Computed values

Within the Boltzmann equation for a metal (on r2SCAN's electron-phonon coupling, with PBEsol's spin-orbit correction), Al₅HfSiZr (space group Imm2) is found to have an electron λ_mfp (300 K, r2SCAN, any SOC correction applied) of 13.7 nm, a phonon contribution to the electrical resistivity at room temperature of 13.77 μΩ cm, a 300 K resistivity of 8-nm-wide square nanowires from r2SCAN, corrected for spin-orbit interaction where applicable of 28.9 μΩ cm, an electron Drude lifetime τD at room temperature from r2SCAN, with spin–orbit correction if any of 16.7 fs, a maximum-to-minimum directional resistivity ratio from r2SCAN with any spin-orbit coupling correction of 1.88 and a r2SCAN electron-phonon resistivity at room temperature in the lowest-resistivity direction, including any SOC correction of 11.41 μΩ cm. Within the Boltzmann equation for a metal (on r2SCAN's electron-phonon coupling, with PBEsol's spin-orbit correction), SbSc₅Te₅ (space group C2/m) is found to have an electron λ_mfp (300 K, r2SCAN, any SOC correction applied) of 7.6 nm, an intrinsic (phonon-limited) resistivity ρe-ph at room temperature (r²SCAN plus SOC correction, if any) of 36.14 μΩ cm, a 300 K resistivity of 8-nm-wide square nanowires from r2SCAN, corrected for spin-orbit interaction where applicable of 47.7 μΩ cm, an electron mean free time in the Drude model at room temperature of 14.6 fs, a maximum-to-minimum directional resistivity ratio from r2SCAN with any spin-orbit coupling correction of 1.38 and a r2SCAN electron-phonon resistivity at room temperature in the lowest-resistivity direction, including any SOC correction of 32.46 μΩ cm. Within phonons alone in r2SCAN, at 300 K, YSc4O (space group Cmcm) is found to have an electron λ_mfp (300 K, r2SCAN, any SOC correction applied) of 2.2 nm and an intrinsic (phonon-limited) resistivity ρe-ph at room temperature (r²SCAN plus SOC correction, if any) of 113.17 μΩ cm. Within phonons alone in r2SCAN, at 300 K, Al₂OY₄ (space group I4/mmm) is found to have an electron λ_mfp (300 K, r2SCAN, any SOC correction applied) of 6.5 nm and a phonon contribution to the electrical resistivity at room temperature of 112.04 μΩ cm. Within the Boltzmann equation for a metal (on r2SCAN's electron-phonon coupling, with PBEsol's spin-orbit correction), Au₃GaIn₂ (space group Cmcm) is found to have an electron λ_mfp (300 K, r2SCAN, any SOC correction applied) of 7.4 nm, an intrinsic (phonon-limited) resistivity ρe-ph at room temperature (r²SCAN plus SOC correction, if any) of 17.86 μΩ cm, a 300 K resistivity of 8-nm-wide square nanowires from r2SCAN, corrected for spin-orbit interaction where applicable of 31.3 μΩ cm, an electron Drude lifetime τD at room temperature from r2SCAN, with spin–orbit correction if any of 6.2 fs, an electrical resistivity anisotropy ratio (max/min) of 1.16 and a ρel-ph (T = 300 K, lowest-resistivity direction) of 16.30 μΩ cm. C₄OZr₅ (space group R3̄m) was studied in phonons alone in r2SCAN, at 300 K, where its electron λ_mfp (300 K, r2SCAN, any SOC correction applied) equals 2.6 nm and its intrinsic (phonon-limited) resistivity ρe-ph at room temperature (r²SCAN plus SOC correction, if any) equals 64.26 μΩ cm. NiRh₂Y₃ (space group Cmcm) was studied in phonons alone in r2SCAN, at 300 K, where its electron λ_mfp (300 K, r2SCAN, any SOC correction applied) equals 7.4 nm and its phonon contribution to the electrical resistivity at room temperature equals 28.85 μΩ cm. B₄OSc₃ (space group Imm2) was studied in phonons alone in r2SCAN, at 300 K, where its electron λ_mfp (300 K, r2SCAN, any SOC correction applied) equals 10.0 nm and its phonon contribution to the electrical resistivity at room temperature equals 23.12 μΩ cm. Within phonons alone in r2SCAN, at 300 K, N₄NbTi₃ (space group Pm3̄m) is found to have an electron λ_mfp (300 K, r2SCAN, any SOC correction applied) of 2.3 nm and an intrinsic (phonon-limited) resistivity ρe-ph at room temperature (r²SCAN plus SOC correction, if any) of 25.77 μΩ cm. η-MgZn2 (space group P63/mmc) was studied in phonons alone in r2SCAN, at 300 K, where its electron λ_mfp (300 K, r2SCAN, any SOC correction applied) equals 15.7 nm and its phonon contribution to the electrical resistivity at room temperature equals 11.80 μΩ cm. In the lab, it shows a resistivity of 15.9 μΩ cm. Within phonons alone in r2SCAN, at 300 K, N₄Sc₃Zr₂ (space group R3̄m) is found to have an electron λ_mfp (300 K, r2SCAN, any SOC correction applied) of 5.8 nm and an intrinsic (phonon-limited) resistivity ρe-ph at room temperature (r²SCAN plus SOC correction, if any) of 33.52 μΩ cm. Within phonons alone in r2SCAN, at 300 K, CaIn₄Rh (space group Pmma) is found to have an electron λ_mfp (300 K, r2SCAN, any SOC correction applied) of 17.2 nm and an intrinsic (phonon-limited) resistivity ρe-ph at room temperature (r²SCAN plus SOC correction, if any) of 18.29 μΩ cm.